DFT results

DFT (PBEsol) run on rutile-type CrO₂, neutral vacant chromium site (VCr), 24-site supercell finished: average nearest-neighbor outward relaxation at the defect site = 0.172 angstrom, largest host-atom relaxation distance = 0.224 angstrom
PBE+D3(BJ) run on Sb₂STe₂ (R3m, No. 160), neutral vacant tellurium site (VTe) (3-fold site), 35-site supercell finished: average nearest-neighbor outward relaxation at the defect site = -0.114 angstrom, largest host-atom relaxation distance = 0.183 angstrom
r2SCAN meta-GGA run on xenotime-type LuAsO₄, neutral vacant arsenic site (VAs), 48-site supercell finished: average nearest-neighbor outward relaxation at the defect site = -0.429 angstrom, largest host-atom relaxation distance = 1.792 angstrom
r2SCAN meta-GGA run on Ge₂Si (Pmn2₁, No. 31), neutral vacant germanium site (VGe) (next to 4 Si), 24-site supercell finished: average nearest-neighbor outward relaxation at the defect site = -0.613 angstrom, largest host-atom relaxation distance = 2.174 angstrom
DFT (PBE) run on HfZrO4 (Pc), neutral O vacancy (site 3 of 4), 24-atom cell finished: average nearest-neighbor outward relaxation at the defect site = 0.001 angstrom, largest host-atom relaxation distance = 0.064 angstrom
r2SCAN meta-GGA run on ordered Mg₀.₅Zn₀.₅O (Pm, No. 6), neutral vacant magnesium site (VMg) (site 3 of 3), 24-site supercell finished: average nearest-neighbor outward relaxation at the defect site = 0.224 angstrom, largest host-atom relaxation distance = 0.256 angstrom
DFT (PBEsol) run on TaMoN₂ (P3̄m1, No. 164), neutral vacant molybdenum site (VMo), 36-site supercell finished: average nearest-neighbor outward relaxation at the defect site = 0.059 angstrom, largest host-atom relaxation distance = 0.154 angstrom
DFT (PBE) run on ordered Hf₀.₅Zr₀.₅GeO₄ (I4̄, No. 82), neutral vacant germanium site (VGe) (site 2 of 2), 24-site supercell finished: average nearest-neighbor outward relaxation at the defect site = 0.179 angstrom, largest host-atom relaxation distance = 0.193 angstrom
rVV10 run on GeSb₂S₂Te₂ (R3m, No. 160), neutral vacant antimony site (VSb) (next to 6 Te), 28-site supercell finished: average nearest-neighbor outward relaxation at the defect site = -0.096 angstrom, largest host-atom relaxation distance = 0.377 angstrom
r2SCAN+D3(BJ) run on ordered MoS₀.₇₅SeTe₀.₂₅ (Pm, No. 6), neutral vacant sulfur site (VS) (site 3 of 3), 24-site supercell finished: average nearest-neighbor outward relaxation at the defect site = -0.027 angstrom, largest host-atom relaxation distance = 0.081 angstrom
DFT (PBEsol) run on Zr₂AlN MAX phase, neutral aluminum-on-nitrogen antisite (AlN), 32-site supercell finished: average nearest-neighbor outward relaxation at the defect site = 0.204 angstrom, largest host-atom relaxation distance = 0.206 angstrom
r2SCAN meta-GGA run on In₆P₅As (C222, No. 21), neutral vacant indium site (VIn) (next to 4 P), 24-site supercell finished: average nearest-neighbor outward relaxation at the defect site = -0.051 angstrom, largest host-atom relaxation distance = 0.099 angstrom
DFT (PBEsol) run on ordered Hf₀.₇₅Ti₀.₂₅N (Pm3̄m, No. 221), neutral titanium-on-hafnium antisite (TiHf), 32-site supercell finished: average nearest-neighbor outward relaxation at the defect site = -0.019 angstrom, largest host-atom relaxation distance = 0.046 angstrom
rev-vdW-DF2 run on GeSb₂Te₄ (R3m, No. 160), neutral vacant germanium site (VGe), 28-site supercell finished: average nearest-neighbor outward relaxation at the defect site = -0.030 angstrom, largest host-atom relaxation distance = 0.202 angstrom
DFT (PBEsol) run on ordered TiPtGe₀.₅Si₀.₅ (P4̄m2, No. 115), neutral vacant titanium site (VTi) (site 1 of 2), 48-atom simulation cell, -0.75% equibiaxial strain parallel to (001) finished: average nearest-neighbor outward relaxation at the defect site = -0.085 angstrom, largest host-atom relaxation distance = 0.088 angstrom
PBE+D3(BJ) run on Ta₂PdS₆ (C2/m, No. 12), neutral vacant sulfur site (VS) (site 1 of 3), 27-site supercell finished: average nearest-neighbor outward relaxation at the defect site = 0.139 angstrom, largest host-atom relaxation distance = 0.264 angstrom